Computed values

DFT (LDA) run on SiSTe in P21/c (remark: doubtful: it includes the strain energy of another functional's geometry) finished: formation energy from the elements = -0.32 eV per atom
DFT (PBEsol) run on CuAgMnSiS₄ in I4̄ finished: formation energy from the elements = -0.47 eV per atom
DFT (LDA) run on MgAl₂GeN₄ in I4̄2m (remark: doubtful: it includes the strain energy of another functional's geometry) finished: formation energy from the elements = -1.30 eV per atom
optB88-vdW run on Ag₂TcBr₆ in R3̄ finished: formation energy from the elements = -0.69 eV per atom